{"compound": "4H-SiC", "system": "N(C)-O(C) associate, hexagonal and quasi-cubic C sites, net spin 1 μB at charge 0 and 0 μB at charge -1, metastable configuration at charge -1", "method": "DD-r²SCAN + one-dimensional multiphonon theory with HSE06 coupling", "remark": "one charge is never the lowest (negative U); such values missed their lab check badly, and real capture can be far faster", "direct multiphonon-emission cross section for conduction-band electron capture at 300 K, q = 0 [cm²]": 4.7e-15}